First-principles data

| Formula | Symmetry | Theory | Remark | Highest Γ-point phonon frequency [1/cm] |
|---|---|---|---|---|
| CaLa2ZrO6 | R-3, #148 | MACE-MPA-0 (machine-learned potential) | without LO-TO splitting | 630 |